Simulation summary

formula; space group; theory; cell volume per atom [A^3/atom]
CuBi; No. 14; optB86b-vdW; 22.9
HgBeSe2; No. 15; r2SCAN+rVV10; 23.4